First-principles data

orthorhombic B2 Co1 Ni3 [Fmm2, orthorhombic], copper incorporated on the nickel sublattice (next to 4 B, 3 Co and 8 Ni), 16.7% Cu by PBEsol => density of states within about 0.4 eV of the Fermi energy 0.705 states/eV per atom, spin polarization around the Fermi energy -7.49 %, largest on-site spin moment 0.382 μB
orthorhombic Si4 Ta1 Ti1 [F222, orthorhombic] by PET-OMAD-S (machine-learned potential) => formation energy per atom -0.63 eV per atom
cubic O4 Si1 Zr1 [F-43m, cubic], neutral silicon vacancy, 24-atom cell, from the pure elements by PBEsol => formation energy E_f 14.72 eV
monoclinic ordered As2S1.5Se1.5 [Cm, monoclinic], freestanding sheet, 2 layers by PBE+D4 (remark: doubtful) => hole eff. mass (directional harmonic avg.) 0.410 m_0
orthorhombic ordered Zr0.75Ti0.25 [Imm2, orthorhombic] by PBE => average distance from Ti to its 12 nearest neighbors 3.134 Å
SnGeO4 [Cmmm], neutral Sn vacancy, 24-atom cell, from the pure elements by SevenNet-l3i5 (machine-learned potential) => formation energy E_f 10.48 eV
Sc2Te3 [R-3m], sheet, 1 layer by HSE06 => ionization potential 5.60 eV
monoclinic Fe2 Mn1 Ni3(001) [P2/m, monoclinic], 18.2 Å film by PBE => work function φ 4.60 eV
monoclinic O6 Si2 Sn1 [C2, monoclinic], neutral tin vacancy, 36-atom cell, from the pure elements by MACE-MPA-0 (machine-learned potential) => formation energy E_f 11.49 eV
HfTa2TiO8 [Cmm2] by PBE => average volume per atom 12.0 Å³/atom
trigonal C3 Ge1 Si3 Sn1(11-20) [P3m1, trigonal], 8.4 Å film by PBE => average nearest-neighbor distance ⟨d_NN⟩ 1.953 Å, film thickness (nucleus to nucleus) 8.445 Å, minimum interatomic distance 1.768 Å
monoclinic ordered W0.5Mo0.5O2 [Cm, monoclinic], freestanding sheet, 3 layers by PBE => ionization potential 6.38 eV